Simulation summary

Within r²SCAN, hexagonal Mg1 Sr1 Zn1 (P-6m2) is found to have a V/N of 29.2 Å³/atom.

Within r²SCAN, neutral antisite palladium on the bismuth sublattice (Pd_{Bi}) in tetragonal Bi1 Mg2 Pd1 (P4/mmm) (32-atom host supercell) is found to have a DOS near EF (about ±0.4 eV) of 0.326 states/eV per atom.

Within PBEsol, tetragonal Al3 Ga1 Li4 Pt4 Ti4 (I4mm) is found to have a theoretical energy band gap of 0.00 eV.

Within r²SCAN, neutral antisite cobalt on the rhodium sublattice (Co_{Rh}) (next to 6 La and 1 Pt) in rhombohedral Co1 La6 Pt1 Rh2 (R3) (30-atom host supercell) is found to have a DOS near EF (about ±0.4 eV) of 0.726 states/eV per atom.

monoclinic Al1 As4 Ca4 Ga3 O4 (Cm) was studied in PBEsol, where its formation energy equals -1.70 eV per atom.

Within LDA, a (11-20)-oriented surface of rhombohedral Al2 Cu1 Ni2 (R3m) (6.7 Å slab) (remark: doubtful: it includes the strain energy of another functional's geometry) is found to have a surface formation energy of 1.93 J m⁻².

Within vdW-DF-cx, Sr substituting for La in LaAl3O6 (C2/c) (1 in 4) is found to have a net magnetic moment of the simulation cell (spin only) of 1 μB and a max. atomic spin moment ms of 0.394 μB.

Within HSE06+D3(BJ), a free-standing 2D crystal of rhombohedral Bi1 Ga1 Sn1 Te1 (R3m) (thickness of 2 layers) (remark: doubtful) is found to have an electron affinity (EA) of 3.75 eV.